Simulation summary

When SiHBr2/Mo(111) is calculated with rev-vdW-DF2 (remark: some starts fell apart, so it may be short-lived), the net Bader charge on the adsorbate is -0.62 e, the work function change on adsorption (one adsorbate per 1.2 nm²) is 0.06 eV and the highest harmonic wavenumber of the adsorbate is 1567 cm-1.
We ran rev-vdW-DF2 on CH2CHC(C)O/Ru(10-15) and found that its net Bader charge on the adsorbate is -1.02 e, its work function change on adsorption (one adsorbate per 1.35 nm²) is -0.05 eV and its highest harmonic wavenumber of the adsorbate is 3127 cm-1.